DFT results

Calculations on ordered Cs0.5Li0.5NdSe2 (space group No. 63) with r²SCAN+rVV10 yield an E_form of -1.99 eV atom⁻¹.
Calculations on Al1 Cr1 Mn1 Nb1 (space group No. 216) with r2SCAN meta-GGA yield a C11 of 297 GPa, a C12 of 115 GPa and a C44 of 121 GPa.